With ωB97X-D3(BJ), we obtain for the product complex of the gas-phase ligand exchange MoO2(acac)2 + SiH(CH3)3 → MoH(O)2(acac) + Si(CH3)3(OC(CH3)(CHC(CH3)(O))) (singlet; acac: acetylacetonate) a Si-O internuclear distance for the bond formed in going from reactants to products of 1.70 angstrom and a Si–O Mayer BO (bond made in the reaction) of 0.92.

Calculations on the fourth transition state in the aqueous cleavage of the Si-O bond of Si(OH)2F-OH by acid hydrolysis with H3O⁺ (3 further explicit waters, etchant at 1 mol/L, associative path; at this point: Si-O breaks) with B3LYP-D4/C-PCM yield a distance between the central Si and the leaving O of 2.322 angstrom and a magnitude of the imaginary vibrational frequency of 129 cm^-1.

Calculations on TS1 for Si–O bond cleavage in Si(OSiH$_{3}$)$_{3}$-OH (SiO$_{2}$ cluster model) by aqueous NH$_{2}$O⁻ (3 further explicit waters, etchant at 1 mol/L, associative path; at this point: Si-O forms and H transfer) with B3LYP-D4/C-PCM yield a distance between the central Si and the leaving O of 1.636 angstrom, a magnitude of the imaginary vibrational frequency of 117 cm^-1, a bond-forming Si–O distance of 2.405 angstrom and an angle between the forming bond and the leaving-group bond of 79 °.

With B3LYP-D4/C-PCM, we obtain for the first transition state in the aqueous cleavage of the Si-O bond of Si(NH2)2(OH)-OSiH3 (a cluster model of silicon oxynitride) by F⁻ with NH4⁺ (3 further explicit waters, etchant at 1 mol/L, its parts already together, associative path; at this point: Si-O forms and H transfer) a distance between the central Si and the leaving O of 1.621 angstrom, a magnitude of the imaginary vibrational frequency of 60 cm^-1, a bond-forming Si–O distance of 2.966 angstrom and an angle between the forming bond and the leaving-group bond of 79 °.

With ωB97X-D3(BJ), we obtain for the gas-phase reaction Hf(MeCp)2(CH3)2 + cyclo[OSiH2OSiH2OSiH2] → Hf(OSiH2OSiH2OSiH2(cyclo[C(CH3)CHCHCHCH]))(MeCp)(CH3)2 (second reactant: a molecular model of a siloxane ring of three Si; surface modeled: silica) a Si–O interatomic distance for the bond undergoing reaction in the second reactant of 1.64 angstrom, a Mayer bond order of the second reactant's reacting silicon–oxygen bond of 1.11 and a Hirshfeld atomic charge of Si at the reaction center in reactant 2 of 0.51 e.

With B3LYP-D4/C-PCM, we obtain for the intermediate in the aqueous cleavage of the Si-O bond of Si(OH)3-OSiH3 (a cluster model of SiO2) by acid hydrolysis with H3O⁺ (6 further explicit waters, etchant at 1 mol/L, associative path; at this point: adduct) a distance between the central Si and the leaving O of 1.709 angstrom.

Calculations on the fourth transition state in the aqueous cleavage of the Si-O bond of SiF3-OHf(OH)3 (a cluster model of a silicate of Hf) by water (3 further explicit waters, in pure water, associative path; at this point: H transfer) with B3LYP-D4/C-PCM yield a distance between the central Si and the leaving O of 1.844 angstrom and a magnitude of the imaginary vibrational frequency of 534 cm^-1.

Calculations on the second transition state for Si–O bond cleavage in Si(OH)$_{3}$-OSiH$_{3}$ (SiO$_{2}$ cluster model) by H$_{3}$PO$_{4}$ in aqueous solution (1 further explicit water, etchant at 1 mol/L, associative path; at this point: H transfer) with B3LYP-D4/C-PCM yield a distance between the central Si and the leaving O of 1.838 angstrom and a magnitude of the imaginary vibrational frequency of 360 cm^-1.

Calculations on the first transition state in the aqueous cleavage of the Si-O bond of SiF3-OTi(OH)3 (a cluster model of a silicate of Ti) by H3PO4 (3 further explicit waters, etchant at 1 mol/L, associative path; at this point: Si-O forms) with B3LYP-D4/C-PCM yield a distance between the central Si and the leaving O of 1.595 angstrom, a magnitude of the imaginary vibrational frequency of 179 cm^-1, a bond-forming Si–O distance of 2.241 angstrom and an angle between the forming bond and the leaving-group bond of 86 °.

With B3LYP-D4/C-PCM, we obtain for INT2 for Si–O cleavage by H$_{3}$PO$_{4}$ in the SiO$_{2}$ cluster model Si(OH)F$_{2}$-OSiH$_{3}$ in aqueous solution (4 further explicit waters, etchant at 1 mol/L, associative path; at this point: adduct) a distance between the central Si and the leaving O of 1.858 angstrom.

Calculations on the third intermediate in the aqueous cleavage of the Si-O bond of Si(OH)3-OH by water (helped by NH3) (3 further explicit waters, etchant at 1 mol/L, associative path; at this point: adduct) with B3LYP-D4/C-PCM yield a distance between the central Si and the leaving O of 1.856 angstrom.

Calculations on the third transition state in the aqueous cleavage of the Si-O bond of SiF3-OTi(OH)3 (a cluster model of a silicate of Ti) by acid hydrolysis with H3O⁺ (3 further explicit waters, etchant at 1 mol/L, associative path; at this point: Si-O breaks) with B3LYP-D4/C-PCM yield a distance between the central Si and the leaving O of 2.435 angstrom and a magnitude of the imaginary vibrational frequency of 75 cm^-1.

Calculations on the intermediate in the aqueous cleavage of the Si-O bond of Si(CH2OH)(OH)2-OSiH3 (a cluster model of a low-k film or a silane's monolayer) by F⁻ (3 further explicit waters, etchant at 1 mol/L, associative path; at this point: adduct) with B3LYP-D4/C-PCM yield a distance between the central Si and the leaving O of 1.772 angstrom, a new Si–F bond length of 1.777 angstrom and an entering group–reaction centre–leaving group bond angle of 180 °.

Calculations on the second intermediate in the aqueous cleavage of the Si-O bond of SiF3-OSn(OH)3 (a cluster model of a silicate of Sn) by water (helped by H3PO4) (3 further explicit waters, etchant at 1 mol/L, associative path; at this point: adduct) with B3LYP-D4/C-PCM yield a distance between the central Si and the leaving O of 1.628 angstrom.

Calculations on the second transition state in the aqueous cleavage of the Si-O bond of Si(OH)3-OSi(NH2)3 (a cluster model of silicon oxynitride) by water (3 further explicit waters, in pure water, associative path; at this point: 2 H transfers) with B3LYP-D4/C-PCM yield a distance between the central Si and the leaving O of 1.674 angstrom and a magnitude of the imaginary vibrational frequency of 519 cm^-1.

Calculations on the first transition state in the aqueous cleavage of the Si-O bond of Si(OH)3-OH by water (helped by HF) (3 further explicit waters, etchant at 1 mol/L, associative path; at this point: Si-O forms) with B3LYP-D4/C-PCM yield a distance between the central Si and the leaving O of 1.696 angstrom, a magnitude of the imaginary vibrational frequency of 152 cm^-1, a bond-forming Si–O distance of 2.244 angstrom and an angle between the forming bond and the leaving-group bond of 178 °.

With B3LYP-D4/C-PCM, we obtain for the second intermediate in the aqueous cleavage of the Si-O bond of Si(NH2)3-OSiH3 (a cluster model of silicon oxynitride) by F⁻ with NH4⁺ (3 further explicit waters, etchant at 1 mol/L, its parts already together, associative path; at this point: adduct) a distance between the central Si and the leaving O of 1.663 angstrom.

Calculations on the second transition state in the aqueous cleavage of the Si-O bond of Si(OH)3-OSi(OH)3 (a cluster model of SiO2) by HF (4 further explicit waters, etchant at 1 mol/L, associative path; at this point: H transfer) with B3LYP-D4/C-PCM yield a distance between the central Si and the leaving O of 1.884 angstrom and a magnitude of the imaginary vibrational frequency of 252 cm^-1.

Calculations on the third intermediate in the aqueous cleavage of the Si-O bond of SiF3-OTi(OH)3 (a cluster model of a silicate of Ti) by OH⁻ (3 further explicit waters, etchant at 1 mol/L, associative path; at this point: adduct) with B3LYP-D4/C-PCM yield a distance between the central Si and the leaving O of 1.805 angstrom.

With ωB97X-D3(BJ), we obtain for the transition state (TS) of Si(OCH$_{3}$)$_{3}$(CH$_{2}$CH$_{2}$CH$_{3}$)(g) + cyclo[NHSiH$_{2}$NHSiH$_{2}$](g) → Si(OCH$_{3}$)$_{2}$(CH$_{2}$CH$_{2}$CH$_{3}$)(NHSiH$_{2}$NHSiH$_{2}$OCH$_{3}$)(g) (singlet path, step 2 of 2; second reactant: a molecular model of a silazane ring of two Si; surface modeled: silicon nitride) a Si–O distance (bond broken in the reaction) of 1.92 angstrom, a MBO(Si–O) for the bond broken during the reaction of 0.56, a Si–N distance (bond broken in the reaction) of 2.09 angstrom, a MBO(Si–N) for the bond broken during the reaction of 0.53, a Si-N internuclear distance for the bond formed in going from reactants to products of 1.87 angstrom and a Si–N Mayer BO (bond made in the reaction) of 0.84.

With B3LYP-D4/C-PCM, we obtain for the first transition state in the aqueous cleavage of the Si-O bond of SiF3-OHf(OH)3 (a cluster model of a silicate of Hf) by OH⁻ (3 further explicit waters, etchant at 1 mol/L, associative path; at this point: Si-O forms and H transfer) a distance between the central Si and the leaving O of 1.580 angstrom, a magnitude of the imaginary vibrational frequency of 173 cm^-1, a bond-forming Si–O distance of 2.206 angstrom and an angle between the forming bond and the leaving-group bond of 86 °.

With B3LYP-D4/C-PCM, we obtain for the fourth intermediate in the aqueous cleavage of the Si-O bond of SiF3-OSn(OH)3 (a cluster model of a silicate of Sn) by H3PO4 (3 further explicit waters, etchant at 1 mol/L, associative path; at this point: adduct) a distance between the central Si and the leaving O of 1.845 angstrom.

With B3LYP-D4/C-PCM, we obtain for the third transition state in the aqueous cleavage of the Si-O bond of SiF3-OSn(OH)3 (a cluster model of a silicate of Sn) by acid hydrolysis with H3O⁺ (3 further explicit waters, etchant at 1 mol/L, associative path; at this point: Si-O breaks) a distance between the central Si and the leaving O of 2.491 angstrom and a magnitude of the imaginary vibrational frequency of 51 cm^-1.

Calculations on the first transition state in the aqueous cleavage of the Si-O bond of Si(GeH3)3-OH (a cluster model of SiGe) by OH⁻ (3 further explicit waters, etchant at 1 mol/L, associative path; at this point: Si-O forms and H transfer) with B3LYP-D4/C-PCM yield a distance between the central Si and the leaving O of 1.699 angstrom, a magnitude of the imaginary vibrational frequency of 649 cm^-1, a bond-forming Si–O distance of 2.858 angstrom and an angle between the forming bond and the leaving-group bond of 177 °.